First-principles data

Calculations on CaRu2Al3 (space group P4/mmm) with rev-vdW-DF2 yield a heat of formation of -0.46 eV per atom. Calculations on InCdF3 (space group Pm-3m) (on the lattice of InZnF3) with HSE06 yield a mean NN distance of 2.251 Å and an average nearest-neighbor distance at the 6-coordinate Cd site of 2.079 Å.